Simulation summary

clean W(110), F atom (in F3W; bonded to W) of the adsorbed product of the step WF4* → WF3* + F* (earlier: WF6 dissociates at its bond to F, then the fragment gives F to the face), adsorbed at an areal density of 0.88/nm² | RPBE ΔSCF on r²SCAN+rVV10 geometries (remark: its lab check passed, but had no case like this; the product may have lower forms) | F 1s core-level binding energy (CLBE, Fermi-level reference, aligned to one measured peak): 683.48 eV